Simulation summary

a-InGaO (In:Ga = 1:1), O atom (bonded to 1 In and 2 Ga; 2.87 Å from the defect) at an O vacancy holding one H (charge -1; as H on metal; the missing O was bonded to 2 In and 1 Ga; nearest metals Ga at 1.9 Å, In at 2.3 Å, In at 2.5 Å, In at 3.6 Å and Ga at 3.7 Å)
functional: r2SCAN
remark: not checked against measurements; a learned potential made the glass; it may ionize in a larger cell; metals trap two of the electrons, and in HSE06 such forms are almost never as stable as charge +1; without the cell's charged background, about 0.2 eV higher per unit of positive charge; with the core hole its sign may differ
initial-state O 1s core-level binding energy shift relative to the O average in the defect-free film: 0.04 eV
initial-state O 1s core-level binding energy shift relative to the same atom in the defect-free structure: 0.01 eV

amorphous In-Zn oxide (In:Zn = 1:2), O atom (bonded to 1 In and 3 Zn; 2.71 Å from the defect) at an O vacancy holding two H (charge 0; as two H on metals; the missing O was bonded to 1 In and 3 Zn; nearest metals Zn at 1.9 Å, Zn at 2.0 Å, In at 2.1 Å, Zn at 2.7 Å and Zn at 2.9 Å)
functional: r2SCAN
remark: not checked against measurements; a learned potential made the glass; with the core hole its sign may differ
initial-state O 1s core-level binding energy shift relative to the O average in the defect-free film: 0.38 eV
initial-state O 1s core-level binding energy shift relative to the same atom in the defect-free structure: 0.30 eV

a-InGaO (In:Ga = 1:5), O atom (bonded to 1 In and 2 Ga; 2.82 Å from the defect) at interstitial H (charge -1; as H on metal; nearest metals Ga at 1.5 Å, Ga at 2.6 Å, Ga at 2.7 Å, In at 2.8 Å and Ga at 3.1 Å)
functional: r2SCAN
remark: not checked against measurements; a learned potential made the glass; usually not the lowest form at this charge; includes a lasting rearrangement of the glass; without the cell's charged background, about 0.2 eV higher per unit of positive charge; with the core hole its sign may differ
initial-state O 1s core-level binding energy shift relative to the O average in the defect-free film: -0.19 eV
initial-state O 1s core-level binding energy shift relative to the same atom in the defect-free structure: 0.31 eV

a-InGaO (In:Ga = 2:1), O atom (bonded to 2 In and 1 Ga; 3.78 Å from the defect) at an O vacancy holding one H (charge -1; as H on metal; the missing O was bonded to 4 In; nearest metals In at 2.1 Å, In at 2.2 Å, In at 2.3 Å, In at 2.4 Å and Ga at 2.7 Å)
functional: r2SCAN
remark: not checked against measurements; a learned potential made the glass; it may ionize in a larger cell; metals trap two of the electrons, and in HSE06 such forms are almost never as stable as charge +1; without the cell's charged background, about 0.2 eV higher per unit of positive charge; with the core hole its sign may differ
initial-state O 1s core-level binding energy shift relative to the O average in the defect-free film: -0.65 eV
initial-state O 1s core-level binding energy shift relative to the same atom in the defect-free structure: -0.10 eV